DFT results

Within PET-MAD-S 1.6 (machine-learned potential), a neutral vacancy on the Ga sublattice in NbV2Ga2 intermetallic in P4/mbm (30-atom cell, from the pure elements) is found to have a ΔE_f of 2.6 eV.
A neutral O self-interstitial in anatase-type tin(IV) oxide (30-atom cell, Sn-rich) was studied in DFT (PBEsol), where its ΔE_f equals 4.5 eV.
Within hybrid DFT (HSE06), a (101)-oriented surface of Ti4NbGe3 (titanium niobium germanide) in I4/mcm (6.8 Å film) (remark: doubtful: it includes the strain energy of another functional's geometry) is found to have a γ_surf of 1.9 J m-2.
A (100)-oriented surface of CoPtCu2 intermetallic in I-4m2 (5.5 Å film) was studied in DFT (PBEsol), where its γ_surf equals 2.1 J m-2.
Within DFT (PBEsol), Ru2Ni3AlSi4 in Cmmm is found to have a density of states N(E) averaged over approximately E_F ± 0.4 eV of 0.332 states/eV per atom, a Hill shear modulus of 70.58 GPa, a Young's modulus (Voigt–Reuss–Hill average) of 191.7 GPa, a maximum zone-centre vibrational frequency of the computational cell of 373.4 cm^-1, a Poisson's ratio from the Hill-averaged bulk and shear moduli of 0.358 and a longitudinal sound velocity v_l (polycrystalline) of 6.575 km/s.
Within TM, the (001) surface of Al5Se8 in F-43m (5.2 Å film) is found to have an E_vac − E_F of 5.8 eV.
Within r²SCAN+D3(BJ)+SOC, the Al2AsSb (11-20) surface in P3m1 (10.4 Å film) (remark: doubtful: it includes the strain energy of another functional's geometry) is found to have a γ_surf of 0.7 J m-2.
Hf substituting for Nb (7-fold site) in Nb3B4 (niobium boride) in C2/m (1 in 15) was studied in hybrid DFT (HSE06), where its substitution energy E_sub equals 0.0 eV.
Hf2NiCu3Ga2 in P3m1 was studied in MACE-MPA-0 (machine-learned potential), where its mean atomic volume equals 15 A^3/atom.
Within DFT (PBEsol), the (001) surface of ErAgTe2 in P-421m (9.4 Å film) is found to have an E_vac − E_F of 5.1 eV.
Within DFT (PBEsol), Sc2V2O7 in C2/m is found to have a max. atomic spin moment m_s of 0.770 μ_B.
Ca3CuN2O in P4/mmm was studied in DFT (r2SCAN), where its mean atomic volume equals 15 A^3/atom.
A (100) film of BaAu2InSn (about 9 Å thick, with Pd for the outermost Au) was studied in DFT-LDA, where its E_vac − E_F equals 3.5 eV.
A (101)-oriented surface of Mg2TaPt3 intermetallic in P4/mmm (11.1 Å film) was studied in DFT-LDA, where its E_vac − E_F equals 4.5 eV.
A neutral Si vacancy (5-fold site) in La2Pt4CuSi3 in C222 (40-atom cell, from the pure elements) was studied in DFT (PBEsol), where its ΔE_f equals 2.7 eV.
the rock-salt yttrium monosulphide (001) surface (13.6 Å film) was studied in DFT-LDA, where its density of states N(E) averaged over approximately E_F ± 0.2 eV equals 0.399 states/eV per atom.
Within DFT (r2SCAN), a (001)-oriented surface of YWN2 (yttrium tungsten nitride) in Pnma (15.6 Å film) is found to have an average distance from each atom to its closest neighbor of 2.135 Å, a film thickness t from the outermost nuclear positions of 15.41 Å and a shortest interatomic distance of 1.902 Å.
Within DFT (r2SCAN), Ir substituting for Fe in LiLa2FeO6 (lithium lanthanum iron oxide) in R-3 (1 in 4) (remark: not the ground state) is found to have a total magnetic moment per cell of 11 μ_B and a max. atomic spin moment m_s of 2.433 μ_B.
Within DFT-LDA, a (10-10)-oriented surface of NiCu intermetallic in P6_3/mmc (4.3 Å film) is found to have an E_vac − E_F of 5.3 eV.
the HgAsP (11-20) surface in R3m (5.2 Å film) was studied in MACE-MPA-0 (machine-learned potential), where its γ_surf equals 0.2 J m-2.
ScCuSe2 in P2/m was studied in DFT (PBEsol), where its theoretical gap between the highest occupied and lowest unoccupied levels equals 0.157 eV.
Within DFT-LDA, CrAl intermetallic in P4/nmm is found to have a density of states N(E) averaged over approximately E_F ± 0.4 eV of 0.595 states/eV per atom.
Within DFT (r2SCAN), Zn substituting for Al in YAlGeO5 in Pbam (1 in 4) is found to have a substitution energy E_sub of 6.4 eV.
Zn substituting for Al in YAlO3 in Pnma (1 in 8) was studied in DFT (PBEsol), where its total magnetic moment per cell equals 1 μ_B and its max. atomic spin moment m_s equals 0.139 μ_B.
Within DFT (r2SCAN), Re substituting for Ni in fluorite-type nickel disilicide (1 in 8) is found to have a density of states N(E) averaged over approximately E_F ± 0.4 eV of 0.241 states/eV per atom.
Within DFT (r2SCAN), PbAlO3 (lead aluminum oxide) in Pm-3m is found to have a Poisson's ratio from the Hill-averaged bulk and shear moduli of 0.318, a longitudinal sound velocity v_l (polycrystalline) of 5.325 km/s, a polycrystalline transverse sound velocity of 2.752 km/s and a Debye characteristic temperature from elastic data of 416.0 K.
Y substituting for Ca in Ca2Al2O5 in Ima2 (1 in 8) was studied in DFT-LDA (remark: doubtful: it includes the strain energy of another functional's geometry), where its substitution energy E_sub equals 0.8 eV.
Within optB86b-vdW+SOC, the (100) surface of BaMnIrAs2 in I-4m2 (3.9 Å film) (remark: not the ground state; doubtful: it includes the strain energy of another functional's geometry) is found to have a γ_surf of 1.1 J m-2.
Within DFT (r2SCAN), a (001)-oriented surface of YScN2 (yttrium scandium nitride) in I4_1/amd (7.0 Å film) is found to have an E_vac − E_CBM of 2.6 eV.
Within DFT (r2SCAN), a neutral La vacancy (site 4 of 5) in La12Y3In in P4/mmm (32-atom cell, from the pure elements) is found to have a ΔE_f of 1.7 eV.
Within DFT (r2SCAN), P substituting for Se (next to 1 Rh and 2 Sb) in a sheet of RhSbSe4 (1 in 24) is found to have an E_vac − E_CBM of 5.5 eV.
Within PET-MAD-S 1.6 (machine-learned potential), a (010)-oriented surface of Tl5BiTe4 (thallium bismuth telluride) in C2/m (9.0 Å film) is found to have a γ_surf of 0.2 J m-2.